Fe₅AlSi₄ (space group P4/mmm) was studied in r²SCAN, where its total magnetic moment per atom equals 0.00 μ_B/atom.